Computed values

MoNbGe2Si2 in Amm2 was studied in rev-vdW-DF2, where its volume per atom equals 15 Å^3/atom.

Cu3Mg5 in Cmmm was studied in DFT-PBEsol, where its E_form equals 0.0 eV per atom.

CdSnGeZnSe4 in Pm was studied in DD-r²SCANH, where its theoretical min. direct gap equals 1.587 eV.

In2GeTe in I-42d (-0.8% (001) biaxial strain) was studied in DFT-r2SCAN (remark: without LO-TO splitting), where its highest phonon wavenumber at q = 0 (without LO–TO splitting) equals 246 cm⁻¹.